Calculated properties

[PBEsol] (101)-oriented alpha-cristobalite SiO2 with 4.9 Q3 Si-OH surface sites per nm², band of the symmetric Si-C stretch of CH3 bonded to Si (mixed with the symmetric Si-O stretch of O bonded to two Si; one mode per cell) at the reacting site before the step O-SiMe3* + AlCl3 → O-AlCl2* + SiMe3Cl (earlier: SiMe3(NMe2) binds at O-H and loses NMe2 as HNMe2), in-plane cell area of 1.6 nm²: mean length of the bonds involved in the stretch = 1.864 Å